{"formula": "intermetallic SrAu2Sn2", "sg": "P21/m", "case": "(010) slab, 6.9 Å slab", "xc": "DFT-r2SCAN", "surface energy γ [J/m²]": 0.72}
{"formula": "wurtzite-derived Mg2SbN3", "case": "(110) slab, 10.2 Å slab", "xc": "DFT-HSE06", "surface energy γ [J/m²]": 1.76}
{"formula": "Fe2PdNi6", "sg": "C2/m", "case": "(001) surface, 21.4 Å film", "xc": "MACE-MPA-0 (machine-learned potential)", "surface energy γ [J/m²]": 2.64}
{"formula": "cobalt manganese sulfide CoMnS3", "sg": "P21/m", "case": "(010) slab, 8.2 Å slab", "xc": "DFT-PBEsol", "remark": "doubtful", "surface energy γ [J/m²]": 0.80}
{"formula": "intermetallic Mg3RuPd2Sn3", "sg": "P-62m", "case": "(10-10) slab, 13.1 Å slab", "xc": "DFT-PBEsol", "surface energy γ [J/m²]": 1.17}
{"formula": "intermetallic FeCo5Ga4", "sg": "P4/mmm", "case": "(110) slab, 8.0 Å slab", "xc": "PET-OMat-S (machine-learned potential)", "surface energy γ [J/m²]": 1.55}
{"formula": "ScPdP", "sg": "Pnma", "case": "(001) surface, 11.2 Å film", "xc": "DFT-r2SCAN", "surface energy γ [J/m²]": 1.88}
{"formula": "intermetallic TiVW", "sg": "P4/nmm", "case": "(100) slab, 7.7 Å slab", "xc": "DFT-PBEsol", "surface energy γ [J/m²]": 2.68}
{"formula": "LaIrRhSnP", "sg": "P4/nmm", "case": "(100) slab, 4.1 Å slab", "xc": "DFT-r2SCAN", "surface energy γ [J/m²]": 1.07}
{"formula": "intermetallic ZrNi2Sn", "sg": "Fm-3m", "case": "(110) slab, 6.6 Å slab", "xc": "SevenNet-l3i5 (machine-learned potential)", "surface energy γ [J/m²]": 1.27}
{"formula": "palladium copper germanide Pd8CuGe2", "sg": "Immm", "case": "(001) slab, 17.2 Å slab", "xc": "DFT-HSE06", "remark": "doubtful: it includes the strain energy of another functional's geometry", "surface energy γ [J/m²]": 1.40}
{"formula": "Sn3P4", "sg": "R-3m", "case": "(11-20) surface, 4.1 Å film", "xc": "DFT-PBEsol", "surface energy γ [J/m²]": 0.47}
{"formula": "intermetallic RuNi4Ga5", "sg": "P4/mmm", "case": "(110) slab, 8.3 Å slab", "xc": "MACE-MPA-0 (machine-learned potential)", "surface energy γ [J/m²]": 1.07}
{"formula": "SrBiO2Cl", "sg": "P21/m", "case": "(010) slab, 8.4 Å slab", "xc": "DFT-HSE06", "surface energy γ [J/m²]": 0.46}
{"formula": "niobium nickel germanide NbNiGe", "sg": "Pnma", "case": "(100) slab, 6.2 Å slab", "xc": "r2SCAN+rVV10", "surface energy γ [J/m²]": 3.00}
{"formula": "intermetallic Ta2Co", "sg": "I4/mcm", "case": "(100) slab, 12.1 Å slab", "xc": "EAM (force field)", "surface energy γ [J/m²]": 2.42}
{"formula": "Mo4Rh5Zn", "sg": "P4/mmm", "case": "(101) surface, 8.1 Å film", "xc": "DFT-HSE06", "remark": "doubtful: it includes the strain energy of another functional's geometry", "surface energy γ [J/m²]": 2.88}
{"formula": "intermetallic VMo4", "sg": "C2/m", "case": "(100) slab, 6.3 Å slab", "xc": "DFT-r2SCAN", "surface energy γ [J/m²]": 3.16}
{"formula": "W2NiB2", "sg": "Immm", "case": "(010) surface, 6.8 Å film", "xc": "MACE-MPA-0 (machine-learned potential)", "surface energy γ [J/m²]": 3.43}
{"formula": "intermetallic FePtNi", "sg": "C2", "case": "(100) slab, 8.5 Å slab", "xc": "SevenNet-0 (machine-learned potential)", "surface energy γ [J/m²]": 1.48}
{"formula": "copper gallium telluride (CuGaTe2)", "sg": "P3m1", "case": "(11-20) slab, 4.2 Å slab", "xc": "DFT-r2SCAN", "surface energy γ [J/m²]": 0.23}
{"formula": "NbSn2", "sg": "I4/mmm", "case": "(100) surface, 7.3 Å film", "xc": "DFT-HSE06", "remark": "doubtful: it includes the strain energy of another functional's geometry", "surface energy γ [J/m²]": 1.48}
{"formula": "intermetallic Ca2LaRh", "sg": "Cmcm", "case": "(110) slab, 7.5 Å slab", "xc": "r2SCAN+SOC", "remark": "doubtful: it includes the strain energy of another functional's geometry", "surface energy γ [J/m²]": 0.81}
{"formula": "intermetallic CoCuSn2", "sg": "P-6m2", "case": "(11-20) slab, 4.0 Å slab", "xc": "HSE12s", "remark": "doubtful: it includes the strain energy of another functional's geometry", "surface energy γ [J/m²]": 1.07}
{"formula": "intermetallic Sc3Pd2", "sg": "P4/mmm", "case": "(110) slab, 6.9 Å slab", "xc": "DFT-r2SCAN", "surface energy γ [J/m²]": 1.21}
{"formula": "ordered AlP0.5As0.5", "sg": "R-3m", "case": "(11-20) slab, 9.0 Å slab", "xc": "DFT-r2SCAN", "surface energy γ [J/m²]": 0.74}
{"formula": "intermetallic Y4PdZn2Al", "sg": "R-3m", "case": "(10-10) slab, 4.3 Å slab", "xc": "r2SCAN+SOC", "remark": "doubtful: it includes the strain energy of another functional's geometry", "surface energy γ [J/m²]": 1.25}
{"formula": "TiCoGa2", "sg": "Cmcm", "case": "(001) surface, 9.2 Å film", "xc": "DFT-PBEsol", "surface energy γ [J/m²]": 1.97}
{"formula": "intermetallic ZrAgAl", "sg": "P63/mmc", "case": "(11-20) slab, 4.5 Å slab", "xc": "DFT-PBEsol", "surface energy γ [J/m²]": 1.53}
{"formula": "intermetallic TaRu2", "sg": "I41/amd", "case": "(001) slab, 6.0 Å slab", "xc": "DFT-PBEsol", "surface energy γ [J/m²]": 3.03}
{"formula": "intermetallic Y2RuFe3", "sg": "P63/mmc", "case": "(10-10) slab, 8.7 Å slab", "xc": "DFT-HSE06", "remark": "doubtful: it includes the strain energy of another functional's geometry", "surface energy γ [J/m²]": 1.13}
{"formula": "intermetallic RuRh2Pt", "sg": "I-4m2", "case": "(100) slab, 5.7 Å slab", "xc": "HSE03", "remark": "doubtful: it includes the strain energy of another functional's geometry", "surface energy γ [J/m²]": 2.70}